Calculated properties

* AuBa2O2Cl (R-3m), neutral missing gold atom, 42-atom cell: mBEEF M_tot per cell 1 μ_B, highest spin magnetic moment among all atomic sites 0.060 μ_B